Simulation summary

1. monoclinic Ag5Mg3 [C2/m, monoclinic]: r2SCAN meta-GGA mean distance from the Mg site to its 12 nearest neighbours 2.936 Å